Calculated properties

Formula, Space group, System, Method, Remark, Largest host-atom relaxation distance [angstrom]
ordered Cd0.4Hg0.6Se0.4Te0.6, Cm, "neutral F interstitial defect, 30-atom host supercell", PBE, -, 0.326
ordered ZnSn0.5Si0.5O3, R3, "neutral Si self-interstitial, 40-atom host supercell", PBE, -, 0.995
W3Ag, Pm-3m, "neutral H interstitial defect, 32-atom host supercell", PBEsol, -, 0.052
ScSb3Se4Te2, Cm, "neutral Sb self-interstitial, 30-atom host supercell", PBE+D3(BJ), -, 0.363
K2HCl, R-3m, "neutral K self-interstitial, 28-atom host supercell", PBE, -, 0.621
elemental sulfur, P3_121, "neutral O interstitial defect, 24-atom host supercell", PBEsol, -, 0.814
TaWN2, Pmm2, "neutral H interstitial defect, 24-atom host supercell", r²SCAN, -, 0.074
ZrTaSi2, R-3m, "neutral H interstitial defect, 28-atom host supercell", r²SCAN, -, 0.626
TiWN, P31m, "neutral Ti interstitial, 27-atom cell", PBE, -, 0.586
InGaO3, R3c, "neutral O interstitial, 40-atom cell", r²SCAN, -, 0.928
KLaHf2O6, I-42m, "neutral O monovacancy (4-fold site), 40-atom host supercell", PBEsol, -, 0.247
2H-molybdenum(IV) telluride, -, "neutral Mo self-interstitial, 24-atom host supercell", rev-vdW-DF2, -, 1.494
tricopper germanide, P-6m2, "neutral O interstitial defect, 36-atom host supercell", PBEsol, -, 0.240
B27 titanium monosilicide, -, "neutral O interstitial defect, 32-atom host supercell", PBEsol, -, 0.193
MgSnAs2, R3m, "neutral H interstitial defect, 28-atom host supercell", PBE, -, 0.297
ordered Hf0.75Zr0.25O2, I-42m, "neutral Zr self-interstitial, 24-atom host supercell", PBEsol, -, 0.221
M'-type yttrium orthotantalate, -, "neutral O monovacancy (4-fold site), 24-atom host supercell", PBE, -, 0.099
gallium mononitride, P6_3mc, "neutral Li interstitial defect, biaxially strained by +4.5% in the (0001) plane, cell of 36 atoms", PBE, -, 0.115
ε-triiron nitride, -, "neutral O interstitial defect, 24-atom host supercell", PBE, -, 0.221
ordered K0.2Na0.8Cl, Immm, "neutral H interstitial defect, 30-atom host supercell", PBEsol, -, 0.128
γ-TiCu, P4/nmm, "neutral Ti monovacancy, 32-atom host supercell", PBE, -, 0.232
GaAl5Sb6, P3m1, "neutral Al self-interstitial, 48-atom host supercell", LDA, -, 2.504
MoGeSi, I4mm, "neutral C interstitial, 27-atom cell", PBEsol, -, 0.207
double perovskite Ba2CoWO6, -, "neutral Co self-interstitial, 30-atom host supercell", PBEsol, -, 0.447
Mg2CdZn3O6, R3, "neutral Mg self-interstitial, 24-atom host supercell", PBEsol, -, 2.110
InGaNAs, R3m, "neutral As antisite on the Ga site, 28-atom host supercell", PBE, -, 0.065
cubic yttrium sesquioxide, -, "neutral H interstitial defect, 40-atom host supercell", PBEsol, -, 0.307
ordered CdS0.5Se0.5, P3m1, "neutral Cu interstitial defect, 36-atom host supercell", PBEsol, -, 0.477
face-centered cubic elemental ruthenium, -, "neutral B interstitial defect, 36-atom host supercell", r²SCAN, -, 0.149
GeBi2Se4, R3m, "neutral Ge self-interstitial, 28-atom host supercell", r²SCAN+rVV10, -, 0.465
w-boron nitride, P6_3mc, "neutral H interstitial defect, 36-atom host supercell", PBEsol, -, 0.400
Mo3CrN4, P-3m1, "neutral O interstitial, 32-atom cell", PBE, doubtful, 0.464